Computed values

## amorphous InGaZnO4 (cooled at 270 K/ps), In atom (bonded to 5 O; 3.14 Å from the defect) at an O vacancy (charge +2; the missing O was bonded to 1 In, 1 Ga and 1 Zn; nearest metals In at 2.6 Å, Zn at 2.7 Å, Zn at 2.8 Å, Ga at 2.9 Å and In at 3.1 Å)
r²SCAN results
remark: such values missed their lab check, which had only other elements; a learned potential made the glass; includes a lasting rearrangement of the glass
¹¹⁵In quadrupolar coupling constant C_Q: 205 MHz
quadrupole asymmetry parameter η: 0.73